Formula & Space group & System & Functional & Remark & Result \\
\hline
ZnInGaO$_4$ & R3m & Na$_{\mathrm{In}}$, ordered approximant, net defect charge -2 e & HSE06 & its small supercell probably lowers the symmetry & d(Na–O) for the 6 closest O atoms 2.35 Å; Na–O bond-stretching stiffness for each of the 6 O atoms closest to Na 1.0 eV/Å² \\
alpha-Ga$_2$O$_3$ & R-3c & Na$_{\mathrm{Ga}}$, in the q = -2 charge state & HSE06 & - & d(Na–O) for the 3 closest O atoms 2.10 Å; Na–O bond-stretching stiffness for each of the 3 O atoms closest to Na 5.3 eV/Å²; Na–O distance (4th to 6th nearest O atoms) 2.27 Å; Na–O stretching force constant for the 4th to 6th nearest O atoms 1.6 eV/Å² \\